First-principles data

Q: What does transition-state theory on ωB97M-V//r2SCAN+rVV10 give for the reaction Si-H* + HfCl4 → Si-HfCl3* + HCl on silicon (100) surface, 2×1 dimer reconstruction, with one hydrogen atom on each dimer atom (1.18 nm² cell, gas at 10 Pa) (remark: r2SCAN+rVV10 missed its lab check on sticking probabilities; with estimated vibrations)?
A: The log10 of the rate constant from the adsorbed state in s⁻¹ at 250 °C is -5.6.

Task: estimate the transition-state theory on HSE06-D3(BJ)//r2SCAN+rVV10 result for the reaction AsH3 → AsH2* + H* on a-HfO2 with a surface OH coverage of 6.7 per nm² (1.19 nm² cell, gas at 10 Pa) (remark: r2SCAN+rVV10 missed its lab check on sticking probabilities; one patch of a glass that a learned potential made; with estimated vibrations).
Answer: log10 of the rate constant from the adsorbed state in s⁻¹ at 250 °C -7.0

Task: estimate the transition-state theory on optB88-vdW//r2SCAN+rVV10 result for the reaction O-H* + Ru(chd)(CO)3 → O-Ru(CO)3(chd·H)* (Ru(chd)(CO)3 = tricarbonyl(1,3-cyclohexadiene)ruthenium) at a full inhibitor layer of butylphosphonic acid (bound by BuPO3H2 + OH* → PC4H10O3* + H2O; 3.4 per nm²) on a-SiO2 with a surface OH coverage of 4.1 per nm² (1.45 nm² cell, gas at 10 Pa) (remark: not checked against measurements; from a constrained structure, not a true saddle; one patch of a glass that a learned potential made; the slab has a lower form; with estimated vibrations).
Answer: log10 of the rate constant from the adsorbed state in s⁻¹ at 250 °C -36.5

Task: estimate the transition-state theory on rev-vdW-DF2//r2SCAN+rVV10 result for the reaction Mo(cht)(CO)3 → Mo(cht)(CO)2* + CO (Mo(cht)(CO)3 = tricarbonyl(cycloheptatriene)molybdenum) at a full inhibitor layer of acetic acid (bound by AcOH + OH* → C2H3O2* + H2O; 5.4 per nm²), less one molecule per cell, on a-Al2O3 with a surface OH coverage of 7.2 per nm² (1.11 nm² cell, gas at 10 Pa) (remark: not checked against measurements; a spectator ligand has slipped on or left its metal; one patch of a glass that a learned potential made; the reference layer relaxed to a lower form; the slab has a lower form; with estimated vibrations).
Answer: log10 of the rate constant from the adsorbed state in s⁻¹ at 250 °C -15.7

Q: What does transition-state theory on optB88-vdW//r2SCAN+rVV10 give for the reaction O-H* + Ru(tmm)(CO)3 → O-Ru(CO)3(tmm·H)* (Ru(tmm)(CO)3 = tricarbonyl(trimethylenemethane)ruthenium) at a full inhibitor layer of butylphosphonic acid (bound by BuPO3H2 + OH* → PC4H10O3* + H2O; 4.5 per nm²) on hydroxylated monoclinic ZrO2(-111), with 4.5 bridging OH per nm² (1.33 nm² cell, gas at 10 Pa) (remark: not checked against measurements; a structure isn't fully relaxed; from a constrained structure, not a true saddle; other bonds change too; the reference layer relaxed to a lower form; with estimated vibrations)?
A: The log10 of the rate constant from the adsorbed state in s⁻¹ at 250 °C is -57.4.

Task: estimate the transition-state theory on rev-vdW-DF2//r2SCAN+rVV10 result for the reaction Ru(tmm)(CO)3 → Ru(tmm)(CO)3* (between the inhibitors; Ru(tmm)(CO)3 = tricarbonyl(trimethylenemethane)ruthenium) at a full inhibitor layer of ethanol (bound by EtOH → C2H5O* + ½ H2; 5.9 per nm²), less one molecule per cell, on Mo (110), bare (1.54 nm² cell, gas at 10 Pa) (remark: not checked against measurements; a lower path may exist; from a constrained structure, not a true saddle; the inhibitors move aside, over an unknown barrier; the reference layer relaxed to a lower form; the top may be a constrained point on the way into the layer; with estimated vibrations).
Answer: log10 of the rate constant from the adsorbed state in s⁻¹ at 250 °C 0.7

Q: What does transition-state theory on rev-vdW-DF2//r2SCAN+rVV10 give for the reaction [C5H4N]* + Ru(chd)(CO)3 → [C5H4N]Ru(chd)(CO)2* + CO (Ru(chd)(CO)3 = tricarbonyl(1,3-cyclohexadiene)ruthenium) at a full inhibitor layer of pyridine (bound by pyridine → C5H4N* + ½ H2; 4.5 per nm²) on bare TiN(100) (1.78 nm² cell, gas at 10 Pa) (remark: not checked against measurements; from a constrained structure, not a true saddle; its electronic state is in doubt; with estimated vibrations)?
A: The log10 of the rate constant from the adsorbed state in s⁻¹ at 250 °C is -51.3.

Task: estimate the transition-state theory on optB88-vdW//r2SCAN+rVV10 result for the reaction BuSH → SBu* + H* (by S-H scission, opening one of the surface's Si-N bonds; BuSH = butanethiol) on Si-H/NH-terminated β-Si3N4(0001) (6.0 and 6.0 nm⁻², respectively) (1.50 nm² cell, gas at 10 Pa) (remark: r2SCAN+rVV10 missed its lab check on sticking probabilities; a lower path may exist; with estimated vibrations).
Answer: log10 of the rate constant from the adsorbed state in s⁻¹ at 250 °C -7.2

Q: What does transition-state theory on rev-vdW-DF2//r2SCAN+rVV10 give for the reaction [C4H9S]* + Ti(NMe2)4 → NMe2* + [C4H9S]Ti(NMe2)3 (Ti(NMe2)4 = tetrakis(dimethylamido)titanium) at a full inhibitor layer of butanethiol (bound by BuSH → C4H9S* + ½ H2; 5.7 per nm²) on Ru (0001), bare (1.57 nm² cell, gas at 10 Pa) (remark: not checked against measurements; a structure isn't fully relaxed; a surface atom is drawn up, over an unknown barrier; an inhibitor lifts off the surface, over an unknown barrier; from a constrained structure, not a true saddle; its electronic state is in doubt; with estimated vibrations)?
A: The log10 of the rate constant from the adsorbed state in s⁻¹ at 250 °C is -58.9.

Q: What does transition-state theory on HSE06-D3(BJ)//r2SCAN+rVV10 give for the reaction [C5H7O2]* + MoCl5 → Cl* + [C5H7O2]MoCl4* at a full inhibitor layer of acetylacetone (enol) (bound by Hacac + OH* → C5H7O2* + H2O; 3.1 per nm²), less one molecule per cell, on a-Ta2O5 with a surface OH coverage of 4.7 per nm² (1.27 nm² cell, gas at 10 Pa) (remark: not checked against measurements; one patch of a glass that a learned potential made; the slab has a lower form; with estimated vibrations)?
A: The log10 of the rate constant from the adsorbed state in s⁻¹ at 400 °C is 2.0.

Q: What does transition-state theory on rev-vdW-DF2//r2SCAN+rVV10 give for the reaction RuCp2 → C10H9Ru* + H* (by C-H scission; RuCp2 = bis(cyclopentadienyl)ruthenium) on amorphous WO3 surface bearing 4.1 OH groups per square nanometer, a model of the native oxide on W metal (1.46 nm² cell, gas at 10 Pa) (remark: this method missed its lab check on sticking probabilities; one patch of a glass that a learned potential made; with estimated vibrations)?
A: The log10 of the rate constant from the adsorbed state in s⁻¹ at 250 °C is -0.9.

Task: estimate the transition-state theory on optB88-vdW//r2SCAN+rVV10 result for the reaction Si2Cl6 → Si(SiCl3)Cl2* + Cl* at a full inhibitor layer of butanethiol (bound by BuSH → C4H9* + S* + ½ H2; 2.7 per nm²) on W (110), bare (1.48 nm² cell, gas at 10 Pa) (remark: not checked against measurements; from a constrained structure, not a true saddle; the true top may be higher; with estimated vibrations).
Answer: log10 of the rate constant from the adsorbed state in s⁻¹ at 400 °C 9.1

Q: What does transition-state theory on HSE06-D3(BJ)//r2SCAN+rVV10 give for the reaction BuPO3H2 → O2P(OH)Bu* + H* (by O-H scission; BuPO3H2 = butylphosphonic acid) on Cu native-oxide surrogate, Cu2O(100) with 5.6 bridging OH per square nanometer (1.43 nm² cell, gas at 10 Pa) (remark: r2SCAN+rVV10 missed its lab check on sticking probabilities; a lower path may exist; with estimated vibrations)?
A: The log10 of the rate constant from the adsorbed state in s⁻¹ at 250 °C is 6.8.

Q: What does transition-state theory on rev-vdW-DF2//r2SCAN+rVV10 give for the reaction Ru(tmm)(CO)3 → Ru(tmm)(CO)2* + CO* (Ru(tmm)(CO)3 = tricarbonyl(trimethylenemethane)ruthenium) at a full inhibitor layer of aniline (bound by aniline → C6H6N* + H*; 4.5 per nm²) on bare C54-TiSi2(001) (1.57 nm² cell, gas at 10 Pa) (remark: not checked against measurements; from a constrained structure, not a true saddle; the inhibitors move aside, over an unknown barrier; the slab has a lower form; with estimated vibrations)?
A: The log10 of the rate constant from the adsorbed state in s⁻¹ at 250 °C is -32.5.

Q: What does transition-state theory on rev-vdW-DF2//r2SCAN+rVV10 give for the reaction O-H* + RuO4 → O* and (RuO4·H)* on OH-terminated disordered RuO2 layer on Ru(0001) at 3.8 OH/nm², modelling native ruthenium oxide (1.57 nm² cell, gas at 10 Pa) (remark: this method missed its lab check on sticking probabilities; a structure isn't fully relaxed; includes a rearrangement of the surface; its electronic state is in doubt; one patch of a glass that a learned potential made; other bonds change too; with estimated vibrations)?
A: The log10 of the rate constant from the adsorbed state in s⁻¹ at 250 °C is 5.2.

Task: estimate the transition-state theory on optB88-vdW//r2SCAN+rVV10 result for the reaction HfCl4 → HfCl3* + Cl* on Mo native oxide, modeled as a-MoO3 with 4.1 OH/nm² (1.46 nm² cell, gas at 10 Pa) (remark: r2SCAN+rVV10 missed its lab check on sticking probabilities; an upper limit; from a constrained structure, not a true saddle; one patch of a glass that a learned potential made; with estimated vibrations).
Answer: log10 of the rate constant from the adsorbed state in s⁻¹ at 250 °C 9.3

Q: What does transition-state theory on rev-vdW-DF2//r2SCAN+rVV10 give for the reaction O-[C5H13O2Si]* + HfCl4 → O-HfCl3* + [C5H13O2Si]Cl* at a full inhibitor layer of trimethoxy(propyl)silane (bound by Si(nPr)(OMe)3 + H* → SiC5H13O2* + CH4O; 2.0 per nm²), less one molecule per cell, on amorphous TiO2 with 4.1 OH per nm² (1.46 nm² cell, gas at 10 Pa) (remark: not checked against measurements; one patch of a glass that a learned potential made; with estimated vibrations)?
A: The log10 of the rate constant from the adsorbed state in s⁻¹ at 250 °C is 0.3.